Calculated properties

Compound, Symmetry, Functional, Mean atomic volume [Å3/atom]
Nb2S, No. 129, r2SCAN, 17.6
ordered In0.25Ga0.5Al0.25As, No. 31, r2SCAN+rVV10, 23.8
Na5In2Ga3O10, C2/m, r2SCAN+rVV10, 11.0
Zr11HfSi6, No. 42, r2SCAN, 19.3